Calculated properties

r2SCAN on r2SCAN+rVV10 geometries predicts that a surface Ir atom (bonded to 9 Ir, and to Hf of the adsorbate; level with the adsorbate-free surface's top heavy atom; one of 2 alike) beside the adsorbed product of the step HfCl4 → HfCl3* + Cl* on Ir(111) (clean surface) (adsorbed at a surface density of 0.98 × 10¹⁴ per cm²) (remark: the product may have lower forms) has a Bader charge on Ir in the ground state of -0.24 e, a Bader charge on Ir in the core-hole state, including the charge of the hole of -0.37 e and a spread of initial-state Ir 4f7/2 binding-energy shifts over like sites (maximum minus minimum) of 0.06 eV.